DFT results

Task: estimate the DFT-PBE result for Sc3GaYN5 (Cm, No. 8) (remark: doubtful: it includes the strain energy of another functional's geometry).
Answer: ΔH_mix relative to Y2Sc3N5 (C2/m) and Ga2Sc3N5 (C2/m) 28.40 meV/atom